ZrW7 in Im-3m by DFT-r2SCAN => V/N 16.4 A^3/atom
TlAgHgSe3 in Cm, (31-2) surface by r²SCAN+rVV10 => surface formation energy 0.34 J/m2
triclinic Hg₃MoO₆ in P-1, wavelength: 250, thickness: 2000, diameter: 50, bias: 3, gap: HSE06, bands: semilocal by a photodiode's simulation (drift-diffusion, with HSE06's gap and AMSET on r²SCAN's bands) => photodetector bandwidth 0.64 GHz, photodiode quantum efficiency (QE) at 250 nm 100 %, bandwidth-efficiency product (BEP) 0.64 GHz, saturation photocurrent per unit area 42.4 A/cm²
orthorhombic TiGeSi in Cmcm by linear response in r²SCAN => r2SCAN e-ph coupling parameter λ (incl. SOC correction, if any) 0.18
orthorhombic CaSbO₂Cl in Cmcm by DFT-HSE06 => calculated band-gap energy 4.42 eV
tetragonal HgO (mercury monoxide) in I4/mmm by DFT-r2SCAN => enthalpy of formation -0.24 eV per atom; vs expt.: HgO (Pnma): formation enthalpy = -90.8 kJ/mol (298 K)
orthorhombic YSc₄O in Cmcm by DFT-r2SCAN => enthalpy of formation -0.94 eV per atom
wurtzite-derived zinc silicon nitride by r²SCAN+D4 => calculated band-gap energy 3.96 eV
hexagonal Ba₂Ni₂I in P-6m2 by DFT-r2SCAN (remark: the magnetic order is undecided) => total magnetic moment per atom 0.12 μ_B/atom
hexagonal CaGa₂P₂ in P6₃/mmc by DFT-HSE06 => calculated E_g^dir 1.65 eV, bandgap calculated with spin–orbit coupling (SOC) 0.73 eV
SnSe2 in Fd-3m, (110) surface by DFT-r2SCAN => surface formation energy 0.33 J/m2
monoclinic CaBi₄O₉ in P2/c by Boltzmann equation in r²SCAN => proportion of κ_L due to wave-like phonon tunnelling at room temperature (Boltzmann equation, r2SCAN) 29.16 %, κ_L,max/κ_L,min at room temperature (r2SCAN, BTE) 1.35, smallest eigenvalue of the κ_L tensor at room temperature (r2SCAN-BTE) 1.38 W m⁻¹ K⁻¹, r2SCAN BTE mode-averaged phonon linewidth normalized by frequency at room temperature 4.33 %, directionally averaged lattice contribution to the thermal conductivity at room temperature (DFT, r2SCAN) 1.56 W m⁻¹ K⁻¹
gamma-TiAl in P4/mmm by DFT-r2SCAN => compression modulus 115 GPa; vs expt.: TiAl (γ, P4/mmm): bulk modulus = 111 GPa
zinc-blende aluminum monophosphide in F-43m by DFT-HSE06 => calculated E_g^dir 4.17 eV; vs expt.: smallest direct gap = 3.63 eV (zincblende, 4 K, optical)
orthorhombic GaTa₃O₉ in Pmma by DFT-r2SCAN => calculated band-gap energy 3.30 eV
orthorhombic Cd₃MnTe₄ in Pmm2 by DFT-HSE06 => largest local moment 4.52 Bohr magnetons, saturation magnetic polarisation J_s 0.00 T